DFT results

1. free-standing (001) slab of monoclinic (P21/c) Hf0.5Zr0.5O2 with 6 cation layers, Hf and Zr in alternate planes, 2×1 cell, bare, doped with 2 In for Hf and 1 O vacancy per 53 Å² cell, dopants in the outermost cation layer at the face with the lower vacuum level before doping: LDA on r2SCAN+rVV10 geometries (remark: not checked against measurements) incorporation energy per In dopant from C-type In2O3, with monoclinic HfO2 as by-product -0.120 eV per In, dopant-induced change in the vacuum energy difference across the slab (surface with higher E_vac before doping minus the opposite surface) 0.03 eV